substitutional Zn on the Ti site in amorphous Ti<sub>38</sub>B<sub>25</sub>N<sub>37</sub>, averaged over the different sites; PBEsol on r²SCAN geometries (remark: not checked against measurements; a learned potential made the glass; only 2 sites gave a value; sites were chosen for an easy hop of the host's atom); barrier to hop into a neighbouring Ti vacancy 0.13 eV; activation energy of the vacancy hop relative to Ti's own (barrier difference less binding) -0.98 eV
substitutional Ga on the Ti site in amorphous TiSi, averaged over the different sites; r2SCAN (remark: not checked against measurements; a learned potential made the glass; some hops end in hardly any well; only 2 sites gave a value; sites were chosen for an easy hop of the host's atom); barrier to hop into a neighbouring Ti vacancy 0.09 eV
substitutional Sn on the Ti site in amorphous Ti<sub>35</sub>Al<sub>15</sub>N<sub>50</sub>, averaged over the different sites; r2SCAN (remark: not checked against measurements; a learned potential made the glass; some hops don't start from their lowest state; some hops end in hardly any well; sites were chosen for an easy hop of the host's atom); barrier to hop into a neighbouring Ti vacancy 0.69 eV